Computed values

DFT-HSE06 gives titanium tellurite (Ia-3) (nonmagnetic calculation) a formation enthalpy of -1.52 eV/atom.
DFT-r2SCAN predicts that Sc6Mg2C (Fm-3m) has a formation enthalpy of -0.23 eV/atom.
DFT-r2SCAN gives zirconium monophosphide (Fm-3m) a formation enthalpy of -1.51 eV/atom.
DFT-HSE06 gives Y3Sc2Ga3O12 garnet a formation enthalpy of -3.12 eV/atom.
DFT-r2SCAN gives Tl2Cu2GeTe4 (Ibam) a formation enthalpy of -0.17 eV/atom.
DFT-r2SCAN gives Cr3Si4 (I4/mmm) a formation enthalpy of -0.19 eV/atom.
r2SCAN+rVV10 gives Cu3AsTe4 (I-42m) a formation enthalpy of -0.04 eV/atom.
r2SCAN+rVV10 predicts that Cs2SnAs2Se9 (P21) has a formation enthalpy of -0.54 eV/atom.
HSE06+D3 predicts that Sn9(SCN)7NSF8 (Cm) (no spin) has a formation enthalpy of -0.52 eV/atom.
r2SCAN+rVV10 predicts that Y3In5 (Cmcm) has a formation enthalpy of -0.63 eV/atom.
r2SCAN+rVV10 gives Bi3WO7 (C2) a formation enthalpy of -1.64 eV/atom.
DFT-HSE06 predicts that monoclinic Rb2KYF6 has a formation enthalpy of -3.46 eV/atom.
r2SCAN+rVV10 predicts that Li2ZnGe3 (P3m1) has a formation enthalpy of -0.22 eV/atom.
DFT-r2SCAN gives PdPt6Cu (Fm-3m) a formation enthalpy of -0.09 eV/atom.
DFT-r2SCAN gives Ca7ScTa32O88 (P312) a formation enthalpy of -3.20 eV/atom.
HSE06+D3 gives K2SrSnSe4 (I-42m) a formation enthalpy of -1.37 eV/atom.